Simulation summary

optB88-vdW//r²SCAN+rVV10 run on hydroxylated monoclinic ZrO2(-111), with 4.5 bridging OH per nm², (cyclopentadienyl)trimethoxohafnium adsorbed, 1.33 nm² cell (remark: not checked against measurements; includes a rearrangement of the surface) finished: adsorption energy for molecular (undissociated) adsorption, negative if favourable = -3.30 eV
rev-vdW-DF2//r²SCAN+rVV10 run on bare W(110) surface, tetrakis(dimethylamido)hafnium adsorbed on a full inhibitor layer of C6H6 (bound by C6H6 → C6H5* + ½ H2; 2.7 per nm²), less one molecule per cell,, 1.48 nm² cell (remark: not checked against measurements) finished: adsorption energy for molecular (undissociated) adsorption, negative if favourable = -0.90 eV
HSE06-D3(BJ)//r²SCAN+rVV10 run on amorphous HfO₂ surface with an OH density of 6.7 nm⁻², butylamine adsorbed, 1.19 nm² cell (remark: not checked against measurements; one patch of a glass that a learned potential made) finished: adsorption energy for molecular (undissociated) adsorption, negative if favourable = -1.57 eV
r²SCAN+rVV10 run on amorphous Ta₂O₅ surface with an OH density of 4.7 nm⁻², MoOF4 adsorbed, 1.27 nm² cell (remark: not checked against measurements; includes a surface proton's move; one patch of a glass that a learned potential made; the slab has a lower form) finished: adsorption energy for molecular (undissociated) adsorption, negative if favourable = -1.78 eV
ωB97M-V//r²SCAN+rVV10 run on methylated a-SiO₂ (SiOCH model) with 2.8 Si-CH₃ and 1.4 OH per nm², bis(cyclopentadienyl)ruthenium adsorbed on a full inhibitor layer of (dimethylamino)trimethylsilane (bound by SiMe3(NMe2) + H* → SiC3H9* + C2H7N; 0.7 per nm²), 1.45 nm² cell (remark: not checked against measurements; one patch of a glass that a learned potential made; the slab may have a lower form) finished: adsorption energy for molecular (undissociated) adsorption, negative if favourable = -0.69 eV
r²SCAN+rVV10 run on a-Si₂N₂O surface with 1.7 NH₂ nm⁻², 3.4 OH nm⁻² and 3.4 NH nm⁻², MoF6 adsorbed, 1.18 nm² cell (remark: not checked against measurements; includes a surface proton's move; one patch of a glass that a learned potential made; the slab has a lower form) finished: adsorption energy for molecular (undissociated) adsorption, negative if favourable = -1.29 eV
rev-vdW-DF2//r²SCAN+rVV10 run on Cl-terminated Si₀.₅Ge₀.₅(100)-(2×1) (one Cl per dimer atom), PCl3 adsorbed, 1.22 nm² cell (remark: not checked against measurements; one random arrangement of the alloy) finished: adsorption energy for molecular (undissociated) adsorption, negative if favourable = -0.28 eV
optB88-vdW//r²SCAN+rVV10 run on bare Mo(110) surface, MoOCl4 adsorbed on a full inhibitor layer of (dimethylamino)trimethylsilane (bound by SiMe3(NMe2) → SiC5H14N* + ½ H2; 2.0 per nm²), less one molecule per cell,, 1.54 nm² cell (remark: not checked against measurements) finished: adsorption energy for molecular (undissociated) adsorption, negative if favourable = -6.55 eV
rev-vdW-DF2//r²SCAN+rVV10 run on amorphous TiO₂ surface with an OH density of 4.1 nm⁻², tetrakis(dimethylamido)hafnium adsorbed on a full inhibitor layer of trimethoxy(propyl)silane (bound by Si(nPr)(OMe)3 + H* → SiC5H13O2* + CH4O; 2.0 per nm²), less one molecule per cell,, 1.46 nm² cell (remark: not checked against measurements; one patch of a glass that a learned potential made) finished: adsorption energy for molecular (undissociated) adsorption, negative if favourable = -0.87 eV
optB88-vdW//r²SCAN+rVV10 run on bare TiN(100) surface, MoCl5 adsorbed on a full inhibitor layer of CF3COOH (bound by CF3COOH → C2O2F3* + ½ H2; 5.6 per nm²), less one molecule per cell,, 1.78 nm² cell (remark: not checked against measurements) finished: adsorption energy for molecular (undissociated) adsorption, negative if favourable = -0.62 eV
r²SCAN+rVV10 run on bare Ru(0001), tetrakis(dimethylamido)hafnium adsorbed on a full inhibitor layer of ethanol (bound by EtOH → C2H5O* + ½ H2; 5.7 per nm²), less one molecule per cell,, 1.57 nm² cell (remark: not checked against measurements; the inhibitors move aside, over an unknown barrier) finished: adsorption energy for molecular (undissociated) adsorption, negative if favourable = -0.57 eV
r²SCAN+rVV10 run on amorphous WO₃ with an OH density of 4.1 nm⁻², as a model of native W oxide, tetrakis(dimethylamido)hafnium adsorbed on a full inhibitor layer of bis(dimethylamino)dimethylsilane (bound by SiMe2(NMe2)2 + 2 H* → SiC4H13N* + C2H7N; 2.0 per nm²), less one molecule per cell,, 1.46 nm² cell (remark: not checked against measurements; one patch of a glass that a learned potential made) finished: adsorption energy for molecular (undissociated) adsorption, negative if favourable = -0.95 eV